Ca2 In1 Zn5 in Cmcm, no. 63 | r²SCAN | enthalpy of formation -0.31 eV per atom
Co1 La8 Ru2 in C2/m, no. 12 | r²SCAN | enthalpy of formation -0.15 eV per atom
O10 Os2 Pm3 in C2/m, no. 12 | r²SCAN | enthalpy of formation -2.49 eV per atom
K3VTe2Se2 in Fmm2 | r2SCAN+rVV10 | enthalpy of formation -1.05 eV per atom
At1 Bi1 Cd1 O2 in P21/m, no. 11 | r2SCAN+rVV10 | enthalpy of formation -1.12 eV per atom
Ca2 Ge3 Zn5 in Ibam, no. 72 | r²SCAN | enthalpy of formation -0.39 eV per atom
Co1 Ga5 Tm1 in P4/mmm, no. 123 | r²SCAN | enthalpy of formation -0.45 eV per atom
Cu4 S1 Te3 in Pmn21, no. 31 | r²SCAN | enthalpy of formation -0.10 eV per atom
Co2 O12 Pm5 in C2/m, no. 12 | r2SCAN+U | enthalpy of formation -2.80 eV per atom
Ba2 Na3 Np1 O6 in C2/m, no. 12 | r2SCAN+U | enthalpy of formation -2.59 eV per atom
C9H13N3O4 in P-1 | r2SCAN+rVV10 | enthalpy of formation -0.42 eV per atom
Y2RuPdC in P4/mmm | r²SCAN | enthalpy of formation -0.57 eV per atom